Q: What does rev-vdW-DF2 give for B adatom on a freestanding 2H-MoTe₂ monolayer (remark: the same atoms are lower as another defect; not checked against measurements)?
A: The binding energy of the free neutral atom to the sheet (positive if bound) is 2.77 eV.

Task: estimate the r2SCAN+rVV10 result for Al adatom on free-standing monolayer SnO (remark: the same atoms are lower as another defect; depends on the cell's size; not checked against measurements).
Answer: binding energy of the free neutral atom to the sheet (positive if bound) 2.39 eV